First-principles data

freestanding ZrO2 membrane with (100) faces and 2 cation layers, derived from the polar oIII polymorph (Pca2_1), polar axis c, bare
functional: r²SCAN on r²SCAN+rVV10 geometries
remark: not checked against measurements
parent bulk phase energy with the monoclinic (P21/c) bulk set to zero: 50.0 meV per cation